- Sc6Ga2N (#225): HSE (remark: doubtful: it includes the strain energy of another functional's geometry) formation energy -0.82 eV per atom
- GaAlAsSb (#160): r²SCAN formation energy -0.35 eV per atom
- MgCu2Zn3 (#191): PET-OMAD-S (machine-learned potential) formation energy -0.11 eV per atom
- Pd3Pt3GeSi2 (#174): r²SCAN formation energy -0.67 eV per atom
- InB2N2P (#156): HSE06+D3(BJ) (remark: doubtful: it relaxed to a cell whose proportions differ from the given one's by over 8%) formation energy 0.15 eV per atom
- La2AgAl7 (#115): PET-MAD-S 1.6 (machine-learned potential) formation energy -0.44 eV per atom
- CdAu2Al (Cm): r²SCAN formation energy -0.21 eV per atom
- V2TaIr (#131): r²SCAN+rVV10+SOC formation energy -0.48 eV per atom
- YSc3O6 (#148): LDA (remark: doubtful: it includes the strain energy of another functional's geometry) formation energy -3.82 eV per atom
- CdZnS2 (Cm): MACE-MPA-0 (machine-learned potential) formation energy -0.72 eV per atom
- antiperovskite Sr3SnO (Pm-3m): r²SCAN+D3(BJ) formation energy -1.74 eV per atom
- ReB3 (#166): r²SCAN+SOC formation energy -0.10 eV per atom
- In6As5Sb (#115): GGA-PBEsol formation energy -0.16 eV per atom
- Mg4ZnS2Te3 (R3m): r²SCAN formation energy -1.14 eV per atom
- CSi9 (#82): PET-OMAD-S (machine-learned potential) formation energy 0.04 eV per atom
- ZrTiAgIn (#99): mBEEF (remark: doubtful: it includes the strain energy of another functional's geometry) formation energy -0.18 eV per atom